IGZO (ZnInGaO4) (R3m), La substitutional on Zn, ordered model, charge +1, no free-carrier scattering, 1e20 defects/cm³, averaged over directions
functional: HSE06 (partly with r2SCAN force constants) + T-matrix and Boltzmann transport
remark: the same calculation in r2SCAN missed its lab check on dopants that give free carriers; the defect's scattering is probably a little low; the real, disordered material conducts heat much less well; probably a little high, from the phonon mesh
suppression of the phonon thermal conductivity at 300 K: 40 %
Δ(1/κ) at 300 K: 26 m K/kW

yttrium-doped Hf0.5Zr0.5O2 in the polar Pca2_1 phase, Y on 18.8% of cation sites with compensating V_O on 4.69% of O sites, stress-free, one quasi-random Hf13Zr13Y6O61 cell, single domain, axis 1 the long one and 3 along the polarization as counted from fluorite
functional: r2SCAN+rVV10
remark: not checked against measurements; the polar phase is strongly distorted; a more distorted form of the stress-free polar phase is lower
piezoelectric tensor element e31: 0.06 C/m2
piezoelectric tensor element e32: -0.79 C/m2
piezoelectric tensor element e15: 0.10 C/m2
piezoelectric tensor element e24: 0.70 C/m2

amorphous SiO2 with a surface OH density of 4.1 nm⁻², Si atom (bonded to 2 Cl, and to O of the surface) of intact adsorbed SiCl2, coverage 0.69 per nm²
functional: r2SCAN ΔSCF on r2SCAN+rVV10 geometries
remark: its lab check passed, but had no case like this; one small patch, and a learned potential made the glass; the surface is metastable, as it has a lower form; at best metastable, as a reacted form is lower
Si 2p3/2 XPS binding energy referred to the vacuum level of the surface before adsorption and calibrated to a single measured peak: 107.84 eV
Si 2p3/2 core-level shift with respect to the substrate line: -1.02 eV
initial-state part of BE(Si 2p3/2) − BE(substrate Si 2p3/2): -0.89 eV
core-hole screening contribution to the Si 2p3/2 BE shift relative to the substrate signal: -0.13 eV

monoclinic hafnium dioxide, O vacancy defect paired with an Al substitutional on Hf, charge +1, on the O site with 3 Hf at 2.04 to 2.14 Å, atom: Hf with 6 O at 2.02 to 2.20 Å, 2.3 Å from the defect
functional: r2SCAN
QTAIM atomic charge of Hf in the ground state: 2.59 e
Hf Bader charge variation ΔQ with respect to the perfect lattice: -0.06 e

amorphous Si3N4 with 4.3 NH2 and 4.3 NH per nm², reaction [C2H3O2]* + Hf(OtBu)4 → OtBu* + [C2H3O2]Hf(OtBu)3 (Hf(OtBu)4 = tetrakis(tert-butoxo)hafnium) at a full inhibitor layer of acetic acid (bound by AcOH + NH2* → C2H3O2* + NH3; 4.3 per nm²), less one molecule per cell,, 1.16 nm² cell, gas at 10 Pa
functional: transition-state theory on rev-vdW-DF2//r2SCAN+rVV10
remark: not checked against measurements; an unconfirmed saddle; crowded by its periodic images; its edge-sharing tetrahedra may be unusually reactive; one patch of a glass that a learned potential made; the slab has a lower form; with estimated vibrations
log10(k/s⁻¹) from the adsorbed state at 250 °C: -18.5

HfF4 surface with (100) orientation, reaction Hf(NMe2)2* + F* + HNMe2(g) → Hf(NMe2)3* + HF(g) at a top Hf atom (originally bonded to 6 F), 1.52 nm² cell
functional: r2SCAN+rVV10
remark: not checked against measurements; a state may be metastable
ΔE_rxn for the ligand-uptake step: 2.11 eV

Mg and Hf co-doped wurtzite GaN (16.7% and 16.7% of cation sites, respectively), stress-free, one quasi-random Ga32Mg8Hf8N48 cell
functional: PBEsol
remark: not checked against measurements
cell parameter a: 3.282 Å
c-axis lattice parameter: 5.218 Å

CHOH(ads) → HCO(ads) + H(ads) on the Ir(111) surface
functional: RPBE//rev-vdW-DF2
E_a from the adsorbed reactant: 0.45 eV